Simulation summary

According to HSE, Ca5ZnO6 (space group C2/m) has a computed band-gap energy of 5.15 eV.
According to HSE, TeSe₂ (space group Ama2) has a computed band-gap energy of 1.76 eV.